Computed values

The complex formed by germanium on a lattice site and boron on a lattice site in diamond (C) (charge 0, spin 1/2, about C3v symmetry, nucleus: C with 4 C at 1.53 to 1.54 Å, 3.69 Å from the atom with the most spin, mean of 3 alike) was studied in HSE06, where its A_iso(¹³C) equals 8.40 MHz, its b(¹³C) (where A∥ = a + 2b) equals 1.86 MHz, its N↑ − N↓ in the atom's Voronoi cell equals 0.012 electrons, its s-projected spin magnetization within the atom's PAW sphere equals 0.001 electrons and its p-projected spin magnetization within the atom's PAW sphere equals 0.008 electrons.

Rhodium incorporated on the silicon sublattice in 4H-SiC (P6₃mc) (4H polytype, charge -2, spin 3/2, on the hexagonal site of Si, about C3v symmetry, nucleus: C with 4 Si at 1.87 to 1.91 Å, 4.79 Å from the atom with the most spin, mean of 3 alike) was studied in r2SCAN on HSE06 geometries (remark: in a test radical the isotropic part was over 25% off the all-electron value), where its A_iso(¹³C) equals 3.87 MHz and its b(¹³C) (where A∥ = a + 2b) equals 0.47 MHz.